DFT results

At the RPBE//rev-vdW-DF2 level, H abstraction from adsorbed Mo((CH₃)₃CN)2(N(CH₃)₂)2, giving Mo(CH₃C(CH₂)(CH₃)N)((CH₃)₃CN)(N(CH₃)₂)2* and H*, on Mo(321) at a CO precoverage of 5.4 nm⁻² (1.67 nm² cell) shows an apparent activation energy relative to the gas-phase reactant of 2.21 eV and a transition-state destabilization relative to the clean surface, both energies referenced to the gas (positive = less stable) of 2.36 eV. At the RPBE//rev-vdW-DF2 level, the reaction Sc(Me-amd)Cp2* → ScCp2* + Me-amd* on Al/Sc-terminated Al3Sc(111) precovered with 10.3 Sc per nm² (2.03 nm² cell, Me-amd: N,N'-dimethylacetamidinate) (remark: the barrier may be far too high, as the path may not begin at the reactant's lowest pose) shows an apparent activation energy relative to the gas-phase reactant of 0.09 eV. According to rev-vdW-DF2, the reaction Ir(hfac)(CO)2* → Ir(CO)2* + hfac* on Ir(111) precovered with 5.6 NH per nm² (1.61 nm² cell, hfac: hexafluoroacetylacetonate) (remark: this method missed its lab check on clean surfaces' barriers; the layer has a lower arrangement that the search missed; the barrier may be too high, as the path starts above the reactants' lowest state; counts from the reactant's rearranged layer; the top may be too high, as its layer is in a higher form than the reactant's; the search may have missed a lower arrangement of the layer) has an apparent activation energy relative to the gas-phase reactant of -1.11 eV. At the optB88-vdW//rev-vdW-DF2 level, the reaction Ru(tmm)(CO)3* → Ru(CO)3* + tmm* on Ru(10-15) precovered with 11.8 H per nm² (1.69 nm² cell, tmm: trimethylenemethane) (remark: the same calculation in rev-vdW-DF2 missed its lab check on clean surfaces' barriers) shows an apparent activation energy relative to the gas-phase reactant of -2.29 eV. According to RPBE//rev-vdW-DF2, the reaction SiH₃N(CH₃)₂* → N(CH₃)₂* + SiH₃* on Si-terminated tetragonal WSi₂(112) precovered with 6.4 Br per nm² (1.24 nm² cell) (remark: the layer has a lower arrangement that the search missed; the surface itself rearranges) has an apparent activation energy relative to the gas-phase reactant of 3.56 eV. According to RPBE//rev-vdW-DF2, the reaction SiH3CH3* → SiH2CH3* + H* on Si-terminated tetragonal MoSi2(112) precovered with 1.8 C6H6 per nm² (1.65 nm² cell) (remark: any barrier to entering the layer is left out) has an apparent activation energy relative to the gas-phase reactant of 0.88 eV. At the RPBE//rev-vdW-DF2 level, CH₃ loss from Al(acac)(CH₃)₂* giving Al(acac)(CH₃)* + CH₃* on Rh(100) (acac: acetylacetonate) shows an apparent activation energy relative to the gas-phase reactant of 0.47 eV. At the optB88-vdW//rev-vdW-DF2 level, the reaction Al(C2H5)2(EtCp)* → Al(C2H5)2* + (EtCp)* on Al/Ru-terminated RuAl(110) (remark: the same calculation in rev-vdW-DF2 missed its lab check) shows an apparent activation energy relative to the gas-phase reactant of -2.90 eV. At the RPBE//rev-vdW-DF2 level, the reaction AlH3(N(CH3)3)* → AlH3* + N(CH3)3* on Al/Ir-terminated IrAl(110) precovered with 2.9 CH2CHCH2 per nm² (1.02 nm² cell) (remark: the barrier may be far too high, as the path may not begin at the reactant's lowest pose; only an estimate, as no saddle converged) shows an apparent activation energy relative to the gas-phase reactant of -1.41 eV and a transition-state destabilization relative to the clean surface, both energies referenced to the gas (positive = less stable) of 0.63 eV. According to r²SCAN+rVV10//rev-vdW-DF2, the reaction Cu(hfac)(cod)* → Cu(CF3C(O)CC(CF3)O)(cod)* + H* on Al-terminated θ-CuAl2(001) precovered with 21.9 Cu per nm² (1.83 nm² cell, cod: 1,5-cyclooctadiene, hfac: hexafluoroacetylacetonate) (remark: the same calculation in rev-vdW-DF2 missed its lab check on clean surfaces' barriers; the barrier may be far too high, as the path may not begin at the reactant's lowest pose; counts from the reactant's rearranged layer; the top may be too high, as its layer is in a higher form than the reactant's; the layer is metastable) has an apparent activation energy relative to the gas-phase reactant of -1.45 eV. According to rev-vdW-DF2, the dissociation of adsorbed Si₂H₆ into adsorbed SiH₃SiH₂ and H on the F-covered, Si-terminated TaSi₂(101̄2) surface (15.7 F nm⁻²) (1.53 nm² cell) (remark: this method missed its lab check on clean surfaces' barriers; the layer has a lower arrangement that the search missed; the surface itself rearranges; counts from the reactant's rearranged layer; the search may have missed a lower arrangement of the layer; may include a further rebuilding of the surface) has an apparent activation energy relative to the gas-phase reactant of 0.40 eV. According to optB88-vdW//rev-vdW-DF2, the reaction SiI2* → SiI* + I* on Co/Si-terminated CoSi2(110) (remark: the same calculation in rev-vdW-DF2 missed its lab check) has an apparent activation energy relative to the gas-phase reactant of -2.34 eV. At the optB88-vdW//rev-vdW-DF2 level, the reaction SiH3CH3* → SiH2CH3* + H* on Si-terminated IrSi(011) (axes b < a < c) precovered with 2.5 CH2CHCH2 per nm² (1.57 nm² cell) (remark: the same calculation in rev-vdW-DF2 missed its lab check on clean surfaces' barriers; any barrier to entering the layer is left out) shows an apparent activation energy relative to the gas-phase reactant of -0.07 eV. At the optB88-vdW//rev-vdW-DF2 level, SiH₃N(CH₃)₂* → N(CH₃)₂* + SiH₃* on I-precovered, Si-terminated NbSi₂(101̄2) (5.2 I/nm²) (1.53 nm² cell) (remark: the same calculation in rev-vdW-DF2 missed its lab check on clean surfaces' barriers; the layer rearranges into a higher form than its reference, and a lower one may exist; further bonds break past the saddle) shows an apparent activation energy relative to the gas-phase reactant of 0.81 eV. At the rev-vdW-DF2 level, the reaction Ni(iPr-amd)2* → Ni(iPr-amd)* + iPr-amd* on Ni/Si-terminated NiSi(111) precovered with 2.6 Si per nm² (1.54 nm² cell, iPr-amd: N,N'-diisopropylacetamidinate) (remark: this method missed its lab check on clean surfaces' barriers; the path may rise further; only an estimate, as no saddle converged) shows an apparent activation energy relative to the gas-phase reactant of -1.78 eV. At the RPBE//rev-vdW-DF2 level, the reaction Ni(CH2CHCH2)2* → Ni(CH2CHCH2)* + CH2CHCH2* on Ni-terminated δ-Ni2Si(100) (axes b < a < c) precovered with 4.8 I per nm² (1.05 nm² cell) (remark: the layer rearranges into a higher form than its reference, and a lower one may exist) shows an apparent activation energy relative to the gas-phase reactant of 2.01 eV. According to RPBE//rev-vdW-DF2, the SiCl₄* → SiCl₃* + Cl* step on RhSi(011) with Si termination, MnP prototype, axes b < a < c, and 20.2 Rh per nm² preadsorbed (1.58 nm² cell) (remark: the saddle is mainly another motion than the bond's breaking) has an apparent activation energy relative to the gas-phase reactant of 0.67 eV. At the rev-vdW-DF2 level, the reaction MoF6* → MoF5* + F* on Si-terminated Mo3Si(110) precovered with 7.4 Cl per nm² (1.35 nm² cell) (remark: this method missed its lab check on clean surfaces' barriers; the layer rearranges into a higher form than its reference, and a lower one may exist; any barrier to entering the layer is left out) shows an apparent activation energy relative to the gas-phase reactant of -0.65 eV. At the RPBE//rev-vdW-DF2 level, the reaction Si₃H₈* → SiH₃SiH₂SiH₂* + H* on Ru/Si-terminated CsCl-type RuSi(110) precovered with 14.4 Si per nm² (0.97 nm² cell) shows an apparent activation energy relative to the gas-phase reactant of 1.09 eV.